DFT results

Q: What does HSE06 hybrid DFT give for the (100) surface plane of orthorhombic intermetallic Pd6CuZn2 (space group No. 69) (8.0 Å thick film)?
A: The calculated bandgap is 0.00 eV.

Q: What does TASK give for the (100) surface of CaBiO2I (space group I4mm) (9.9 Å film)?
A: The calculated bandgap is 1.55 eV.

Q: What does EV93 give for the (010) surface of MgCdS2 (space group Pna21) (12.2 Å film)?
A: The calculated bandgap is 3.03 eV.

Q: What does GW (G0W0 from HSE06) give for rhombohedral ordered Sn0.5Si1.5S3 (space group No. 146)?
A: The calculated bandgap is 1.73 eV.

Q: What does HISS give for the (010) surface plane of monoclinic Cd3Se2Te (space group No. 9) (7.6 Å thick film)?
A: The calculated bandgap is 2.43 eV.

Q: What does DFT-LDA give for the (100) surface of CaCu2GeSe4 (space group I-42m) (9.1 Å film)?
A: The calculated bandgap is 0.91 eV.

Q: What does HSE06 hybrid DFT give for the (110) surface plane of tetragonal intermetallic Ag3CuAl3 (space group No. 107) (8.4 Å thick film)?
A: The calculated bandgap is 0.00 eV.

Q: What does DFT-LDA give for trigonal ordered K0.5Na0.5CdSb (space group No. 164)?
A: The calculated bandgap is 0.00 eV.

Task: estimate the HSE06 hybrid DFT result for the (100) surface plane of tetragonal strontium indium phosphide SrInP (space group No. 129) (8.6 Å thick film).
Answer: calculated bandgap 0.00 eV

Q: What does HSE06 hybrid DFT give for the (100) surface plane of orthorhombic intermetallic TiMo6 (space group No. 69) (6.3 Å thick film)?
A: The calculated bandgap is 0.00 eV.

Q: What does GGA-PBEsol give for the (010) surface plane of orthorhombic Sc2Se3 (scandium(III) selenide) (space group No. 70) (10.7 Å thick film)?
A: The calculated bandgap is 0.73 eV.
Experimentally, bulk Sc2Se3 (Fddd) has a band gap of 2.13 eV.

Q: What does GGA-PBEsol give for monoclinic intermetallic Mn3Co2 (space group No. 12)?
A: The calculated bandgap is 0.00 eV.